First-principles data

amorphous InGaZnO4, Ga atom (bonded to 4 O; 2.27 Å from the defect) at interstitial H (charge -1; as a hydroxyl; nearest metals Ga at 2.3 Å, Ga at 2.4 Å, Ga at 2.7 Å, Zn at 2.7 Å and Zn at 2.7 Å) by r2SCAN (remark: such values missed their lab check; a learned potential made the glass; the structure isn't a minimum in HSE06; it may ionize in a larger cell; metals trap two of the electrons, and in HSE06 such forms are almost never as stable as charge +1; includes a lasting rearrangement of the glass) => ⁷¹Ga NMR quadrupolar coupling parameter C_Q -10.8 MHz, quadrupole asymmetry parameter η 0.60
amorphous indium gallium zinc oxide with an atomic ratio of In:Ga:Zn = 1:2:1, Ga atom (with a share of the trapped electrons; neighbours O at 1.90, 1.96 and 2.08 Å; nearest metal Zn at 2.38 Å; 4.02 Å from the defect) at an O vacancy holding one H (charge -1; as H on metal; the missing O was bonded to 1 In, 2 Ga and 1 Zn; nearest metals Zn at 1.8 Å, In at 2.2 Å, Ga at 2.4 Å, Ga at 3.1 Å and Zn at 3.4 Å) by LAK on r²SCAN geometries (remark: such values missed their lab check; a learned potential made the glass; it may ionize in a larger cell; metals trap two of the electrons, and in HSE06 such forms are almost never as stable as charge +1) => ⁷¹Ga NMR quadrupolar coupling parameter C_Q -33.3 MHz, quadrupole asymmetry parameter η 0.43
amorphous Ga2O3 (a-Ga2O3), Ga atom (bonded to 5 O; 3.34 Å from the defect) at an O vacancy (charge +2; the missing O was bonded to 4 Ga; nearest metals Ga at 2.1 Å, Ga at 2.2 Å, Ga at 2.3 Å, Ga at 2.4 Å and Ga at 3.3 Å) by HSE06 on r²SCAN geometries (remark: such values missed their lab check; a learned potential made the glass) => ⁷¹Ga NMR quadrupolar coupling parameter C_Q -19.3 MHz
amorphous gallium-zinc oxide (5:1 Ga:Zn), Ga atom (bonded to 5 O; to 4 O without the defect; 3.99 Å from the defect) at an O vacancy holding one H (charge +1; as H on metal; the missing O was bonded to 3 Ga; nearest metals Ga at 1.7 Å, Ga at 1.8 Å, Ga at 2.2 Å, Ga at 3.5 Å and Ga at 3.5 Å) by r2SCAN (remark: such values missed their lab check; a learned potential made the glass; the sign means little, as η is near 1) => ⁷¹Ga NMR quadrupolar coupling parameter C_Q -15.0 MHz, quadrupole asymmetry parameter η 0.96
amorphous In-Ga-Zn oxide (In:Ga:Zn = 2:3:1), Ga atom (bonded to 4 O; 3.31 Å from the defect) at interstitial H (charge -1; as a hydroxyl; nearest metals Ga at 2.4 Å, In at 2.6 Å, Ga at 2.6 Å, In at 3.0 Å and Zn at 3.1 Å) by LAK on r²SCAN geometries (remark: such values missed their lab check; a learned potential made the glass; metals trap two of the electrons, and in HSE06 such forms are almost never as stable as charge +1) => ⁷¹Ga NMR quadrupolar coupling parameter C_Q 17.4 MHz
amorphous indium gallium zinc oxide with an atomic ratio of In:Ga:Zn = 1:4:1, Ga atom (bonded to 4 O; 3.88 Å from the defect) at interstitial H (charge +1; as a hydroxyl; nearest metals In at 2.5 Å, In at 2.7 Å, Ga at 3.0 Å, In at 3.2 Å and In at 3.3 Å) by HSE06 on r²SCAN geometries (remark: such values missed their lab check; a learned potential made the glass) => ⁷¹Ga NMR quadrupolar coupling parameter C_Q -19.0 MHz
amorphous indium-gallium oxide (1:1 In:Ga), Ga atom (bonded to 5 O at 1.85 to 2.01 Å), pristine structure from quench run 2 by HSE06 on r²SCAN geometries (remark: such values missed their lab check; a learned potential made the glass) => ⁷¹Ga NMR quadrupolar coupling parameter C_Q -16.7 MHz
amorphous indium-gallium oxide (3:1 In:Ga), Ga atom (bonded to 4 O at 1.83 to 1.88 Å) (the higher in coupling of 2 such), pristine structure from quench run 2 by r²SCAN with semicore states (remark: such values missed their lab check; a learned potential made the glass) => ⁷¹Ga NMR quadrupolar coupling parameter C_Q 19.7 MHz
amorphous Ga-Zn oxide (Ga:Zn = 2:1), Ga atom (with a share of the trapped electrons; neighbours O at 1.86, 1.91, 2.05 and 2.08 Å; nearest metal Zn at 2.35 Å; 1.82 Å from the defect) at an O vacancy (charge 0; the missing O was bonded to 1 Ga and 2 Zn; nearest metals Zn at 1.3 Å, Ga at 1.8 Å, Zn at 2.8 Å, Ga at 3.0 Å and Zn at 3.1 Å) by r2SCAN (remark: such values missed their lab check; a learned potential made the glass; includes a lasting rearrangement of the glass; the sign means little, as η is near 1) => ⁷¹Ga NMR quadrupolar coupling parameter C_Q -15.7 MHz, quadrupole asymmetry parameter η 0.88
amorphous indium gallium zinc oxide with an atomic ratio of In:Ga:Zn = 2:2:1, Ga atom (bonded to 4 O; 3.04 Å from the defect) at interstitial H (charge -1; as H on metal; nearest metals Ga at 1.7 Å, Zn at 1.7 Å, In at 3.0 Å, Ga at 3.0 Å and In at 3.2 Å) by r2SCAN (remark: such values missed their lab check; a learned potential made the glass; usually not the lowest form at this charge; includes a lasting rearrangement of the glass) => ⁷¹Ga NMR quadrupolar coupling parameter C_Q -18.2 MHz, quadrupole asymmetry parameter η 0.87
amorphous indium gallium zinc oxide with an atomic ratio of In:Ga:Zn = 1:3:2, Ga atom (neighbours O at 1.78, 1.82, 1.86 and 1.88 Å; nearest metal Ga at 3.07 Å; 2.3 Å from the defect) at interstitial H (charge +1; as a hydroxyl; nearest metals Ga at 2.3 Å, Zn at 2.4 Å, Zn at 2.7 Å, Zn at 2.7 Å and Ga at 3.2 Å) by HSE06 on r²SCAN geometries (remark: such values missed their lab check; a learned potential made the glass) => ⁷¹Ga NMR quadrupolar coupling parameter C_Q -15.9 MHz, quadrupole asymmetry parameter η 0.76
amorphous indium gallium zinc oxide with an atomic ratio of In:Ga:Zn = 4:2:3, Ga atom (bonded to 4 O; 3.79 Å from the defect) at interstitial H (charge -1; as H on metal; nearest metals In at 1.8 Å, In at 2.0 Å, Ga at 2.1 Å, In at 2.6 Å and In at 3.5 Å) by r2SCAN (remark: such values missed their lab check; a learned potential made the glass; usually not the lowest form at this charge; the sign means little, as η is near 1) => ⁷¹Ga NMR quadrupolar coupling parameter C_Q -11.1 MHz, quadrupole asymmetry parameter η 0.94